First-principles data

1. isolated neutral Ar–K diatomic system, lowest electronic state found, classical scattering by the repulsive part of the potential, by centre-of-mass energy: scalar-relativistic PBE0 (remark: not checked against measurements) transport cross-section σtr at E = 100 eV 3.79 Å², transport cross-section σtr at E = 300 eV 2.07 Å², transport cross-section σtr at E = 1000 eV 0.917 Å², transport cross-section σtr at E = 3000 eV 0.395 Å²
2. isolated neutral O–Rb diatomic system, lowest electronic state found, classical scattering by the repulsive part of the potential, by centre-of-mass energy: scalar-relativistic PBE0 (remark: not checked against measurements) transport cross-section σtr at E = 100 eV 2.62 Å², transport cross-section σtr at E = 300 eV 1.59 Å², transport cross-section σtr at E = 1000 eV 0.756 Å², transport cross-section σtr at E = 3000 eV 0.335 Å²
3. isolated neutral Cd–Ta diatomic system, lowest electronic state found, classical scattering by the repulsive part of the potential, by centre-of-mass energy: scalar-relativistic MP2 (remark: not checked against measurements) transport cross-section σtr at E = 100 eV 5.26 Å², transport cross-section σtr at E = 300 eV 3.41 Å²
4. isolated neutral Cl–Ni diatomic system, lowest electronic state found, classical scattering by the repulsive part of the potential, by centre-of-mass energy: scalar-relativistic LDA (remark: not checked against measurements) transport cross-section σtr at E = 100 eV 2.86 Å², transport cross-section σtr at E = 300 eV 1.75 Å², transport cross-section σtr at E = 1000 eV 0.942 Å², transport cross-section σtr at E = 3000 eV 0.448 Å²
5. isolated neutral Ga–Sr diatomic system, lowest electronic state found, classical scattering by the repulsive part of the potential, by centre-of-mass energy: scalar-relativistic MP2 (remark: not checked against measurements) transport cross-section σtr at E = 100 eV 4.31 Å², transport cross-section σtr at E = 300 eV 2.58 Å², transport cross-section σtr at E = 1000 eV 1.41 Å², transport cross-section σtr at E = 3000 eV 0.745 Å²
6. isolated neutral H–C diatomic system, lowest electronic state found, classical scattering by the repulsive part of the potential, by centre-of-mass energy: scalar-relativistic LDA (remark: not checked against measurements) transport cross-section σtr at E = 100 eV 0.372 Å², transport cross-section σtr at E = 300 eV 0.128 Å², transport cross-section σtr at E = 1000 eV 0.0279 Å²
7. isolated neutral Ru–I diatomic system, lowest electronic state found, classical scattering by the repulsive part of the potential, by centre-of-mass energy: scalar-relativistic LDA (remark: not checked against measurements) transport cross-section σtr at E = 100 eV 5.35 Å², transport cross-section σtr at E = 300 eV 3.49 Å², transport cross-section σtr at E = 1000 eV 1.95 Å², transport cross-section σtr at E = 3000 eV 1.06 Å²
8. isolated neutral Cu–Se diatomic system, lowest electronic state found, classical scattering by the repulsive part of the potential, by centre-of-mass energy: scalar-relativistic LDA (remark: not checked against measurements) transport cross-section σtr at E = 100 eV 3.57 Å², transport cross-section σtr at E = 300 eV 2.31 Å², transport cross-section σtr at E = 1000 eV 1.29 Å², transport cross-section σtr at E = 3000 eV 0.660 Å²
9. an isolated pair of neutral Ca and Kr atoms, lowest electronic state found, classical scattering by the repulsive part of the potential, by centre-of-mass energy: scalar-relativistic ωB97M-V (remark: not checked against measurements) transport cross-section σtr at E = 100 eV 4.51 Å², transport cross-section σtr at E = 300 eV 2.55 Å², transport cross-section σtr at E = 1000 eV 1.22 Å², transport cross-section σtr at E = 3000 eV 0.588 Å²
10. isolated neutral Se–Hg diatomic system, lowest electronic state found, classical scattering by the repulsive part of the potential, by centre-of-mass energy: scalar-relativistic Hartree-Fock (remark: not checked against measurements) transport cross-section σtr at E = 100 eV 4.99 Å², transport cross-section σtr at E = 300 eV 3.26 Å², transport cross-section σtr at E = 1000 eV 1.87 Å², transport cross-section σtr at E = 3000 eV 1.02 Å²
11. an isolated pair of neutral Ar and Ca atoms, lowest electronic state found, classical scattering by the repulsive part of the potential, by centre-of-mass energy: scalar-relativistic CCSD(T) (remark: not checked against measurements) transport cross-section σtr at E = 100 eV 3.78 Å², transport cross-section σtr at E = 300 eV 2.06 Å², transport cross-section σtr at E = 1000 eV 0.934 Å², transport cross-section σtr at E = 3000 eV 0.405 Å²
12. isolated neutral Sn–W diatomic system, lowest electronic state found, classical scattering by the repulsive part of the potential, by centre-of-mass energy: scalar-relativistic ωB97M-V (remark: not checked against measurements) transport cross-section σtr at E = 100 eV 5.58 Å², transport cross-section σtr at E = 300 eV 3.60 Å², transport cross-section σtr at E = 1000 eV 2.06 Å², transport cross-section σtr at E = 3000 eV 1.17 Å²
13. an isolated pair of neutral O and As atoms, lowest electronic state found, classical scattering by the repulsive part of the potential, by centre-of-mass energy: scalar-relativistic LDA (remark: not checked against measurements) transport cross-section σtr at E = 100 eV 2.43 Å², transport cross-section σtr at E = 300 eV 1.44 Å², transport cross-section σtr at E = 1000 eV 0.676 Å², transport cross-section σtr at E = 3000 eV 0.303 Å²
14. isolated neutral N–Ne diatomic system, lowest electronic state found, classical scattering by the repulsive part of the potential, by centre-of-mass energy: scalar-relativistic PBE0 (remark: not checked against measurements) transport cross-section σtr at E = 100 eV 1.43 Å², transport cross-section σtr at E = 300 eV 0.766 Å², transport cross-section σtr at E = 1000 eV 0.322 Å², transport cross-section σtr at E = 3000 eV 0.111 Å²
15. an isolated pair of neutral Ga and Os atoms, lowest electronic state found, classical scattering by the repulsive part of the potential, by centre-of-mass energy: scalar-relativistic r2SCAN (remark: not checked against measurements) transport cross-section σtr at E = 100 eV 4.50 Å², transport cross-section σtr at E = 300 eV 2.90 Å², transport cross-section σtr at E = 1000 eV 1.66 Å², transport cross-section σtr at E = 3000 eV 0.937 Å²
16. isolated neutral H–Hg diatomic system, lowest electronic state found, classical scattering by the repulsive part of the potential, by centre-of-mass energy: scalar-relativistic CCSD(T) (remark: not checked against measurements) transport cross-section σtr at E = 100 eV 1.23 Å², transport cross-section σtr at E = 300 eV 0.612 Å², transport cross-section σtr at E = 1000 eV 0.239 Å², transport cross-section σtr at E = 3000 eV 0.0877 Å²
17. isolated neutral B–Hg diatomic system, lowest electronic state found, classical scattering by the repulsive part of the potential, by centre-of-mass energy: scalar-relativistic MP2 (remark: not checked against measurements) transport cross-section σtr at E = 100 eV 2.74 Å², transport cross-section σtr at E = 300 eV 1.61 Å², transport cross-section σtr at E = 1000 eV 0.775 Å², transport cross-section σtr at E = 3000 eV 0.350 Å²
18. isolated neutral Ni–Pb diatomic system, lowest electronic state found, classical scattering by the repulsive part of the potential, by centre-of-mass energy: scalar-relativistic CCSD(T) (remark: not checked against measurements; less sure, as one determinant describes the pair poorly) transport cross-section σtr at E = 100 eV 4.71 Å², transport cross-section σtr at E = 300 eV 3.04 Å²
19. an isolated pair of neutral Si and Ba atoms, lowest electronic state found, classical scattering by the repulsive part of the potential, by centre-of-mass energy: scalar-relativistic r2SCAN (remark: not checked against measurements) transport cross-section σtr at E = 100 eV 4.65 Å², transport cross-section σtr at E = 300 eV 2.64 Å², transport cross-section σtr at E = 1000 eV 1.29 Å², transport cross-section σtr at E = 3000 eV 0.609 Å²
20. isolated neutral H–Li diatomic system, lowest electronic state found, classical scattering by the repulsive part of the potential, by centre-of-mass energy: scalar-relativistic r2SCAN (remark: not checked against measurements) transport cross-section σtr at E = 100 eV 0.214 Å², transport cross-section σtr at E = 300 eV 0.0570 Å²
21. an isolated pair of neutral He and Ge atoms, lowest electronic state found, classical scattering by the repulsive part of the potential, by centre-of-mass energy: scalar-relativistic CCSD(T) (remark: not checked against measurements) transport cross-section σtr at E = 100 eV 1.34 Å², transport cross-section σtr at E = 300 eV 0.635 Å², transport cross-section σtr at E = 1000 eV 0.240 Å², transport cross-section σtr at E = 3000 eV 0.0871 Å²
22. an isolated pair of neutral Cr and Pb atoms, lowest electronic state found, classical scattering by the repulsive part of the potential, by centre-of-mass energy: scalar-relativistic PBE0 (remark: not checked against measurements) transport cross-section σtr at E = 100 eV 4.94 Å², transport cross-section σtr at E = 300 eV 3.03 Å², transport cross-section σtr at E = 1000 eV 1.64 Å², transport cross-section σtr at E = 3000 eV 0.894 Å²
23. an isolated pair of neutral Si and Os atoms, lowest electronic state found, classical scattering by the repulsive part of the potential, by centre-of-mass energy: scalar-relativistic LDA (remark: not checked against measurements) transport cross-section σtr at E = 100 eV 3.81 Å², transport cross-section σtr at E = 300 eV 2.40 Å², transport cross-section σtr at E = 1000 eV 1.27 Å², transport cross-section σtr at E = 3000 eV 0.647 Å²
24. isolated neutral Pd–Sn diatomic system, lowest electronic state found, classical scattering by the repulsive part of the potential, by centre-of-mass energy: scalar-relativistic CCSD(T) (remark: not checked against measurements) transport cross-section σtr at E = 100 eV 5.33 Å², transport cross-section σtr at E = 300 eV 3.48 Å², transport cross-section σtr at E = 1000 eV 1.94 Å²
25. isolated neutral N–N diatomic system, lowest electronic state found, classical scattering by the repulsive part of the potential, by centre-of-mass energy: scalar-relativistic MP2 (remark: not checked against measurements; less sure, as one determinant describes the pair poorly) transport cross-section σtr at E = 1000 eV 0.235 Å², transport cross-section σtr at E = 3000 eV 0.0776 Å²
26. isolated neutral Si–Cs diatomic system, lowest electronic state found, classical scattering by the repulsive part of the potential, by centre-of-mass energy: scalar-relativistic PBE0 (remark: not checked against measurements) transport cross-section σtr at E = 100 eV 4.70 Å², transport cross-section σtr at E = 300 eV 2.64 Å², transport cross-section σtr at E = 1000 eV 1.29 Å², transport cross-section σtr at E = 3000 eV 0.609 Å²
27. an isolated pair of neutral O and Cr atoms, lowest electronic state found, classical scattering by the repulsive part of the potential, by centre-of-mass energy: scalar-relativistic CCSD(T) (remark: not checked against measurements) transport cross-section σtr at E = 100 eV 1.96 Å², transport cross-section σtr at E = 300 eV 1.17 Å², transport cross-section σtr at E = 1000 eV 0.579 Å², transport cross-section σtr at E = 3000 eV 0.242 Å²
28. isolated neutral Na–Mn diatomic system, lowest electronic state found, classical scattering by the repulsive part of the potential, by centre-of-mass energy: scalar-relativistic PBE0 (remark: not checked against measurements) transport cross-section σtr at E = 100 eV 2.81 Å², transport cross-section σtr at E = 300 eV 1.51 Å², transport cross-section σtr at E = 1000 eV 0.697 Å², transport cross-section σtr at E = 3000 eV 0.319 Å²
29. isolated neutral Ni–Tl diatomic system, lowest electronic state found, classical scattering by the repulsive part of the potential, by centre-of-mass energy: scalar-relativistic r2SCAN (remark: not checked against measurements) transport cross-section σtr at E = 100 eV 4.67 Å², transport cross-section σtr at E = 300 eV 2.99 Å², transport cross-section σtr at E = 1000 eV 1.68 Å², transport cross-section σtr at E = 3000 eV 0.935 Å²
30. isolated neutral C–Ni diatomic system, lowest electronic state found, classical scattering by the repulsive part of the potential, by centre-of-mass energy: scalar-relativistic MP2 (remark: not checked against measurements; far from CCSD(T), as second order isn't enough) transport cross-section σtr at E = 100 eV 1.78 Å², transport cross-section σtr at E = 300 eV 1.06 Å², transport cross-section σtr at E = 1000 eV 0.508 Å², transport cross-section σtr at E = 3000 eV 0.209 Å²
31. isolated neutral Fe–Se diatomic system, lowest electronic state found, classical scattering by the repulsive part of the potential, by centre-of-mass energy: scalar-relativistic PBE0 (remark: not checked against measurements) transport cross-section σtr at E = 100 eV 3.69 Å², transport cross-section σtr at E = 300 eV 2.32 Å², transport cross-section σtr at E = 1000 eV 1.24 Å², transport cross-section σtr at E = 3000 eV 0.620 Å²
32. an isolated pair of neutral He and Xe atoms, lowest electronic state found, classical scattering by the repulsive part of the potential, by centre-of-mass energy: scalar-relativistic LDA (remark: the same calculation in r2SCAN missed its lab check on noble gases' repulsion below 80 eV) transport cross-section σtr at E = 100 eV 2.02 Å², transport cross-section σtr at E = 300 eV 0.992 Å², transport cross-section σtr at E = 1000 eV 0.387 Å², transport cross-section σtr at E = 3000 eV 0.143 Å²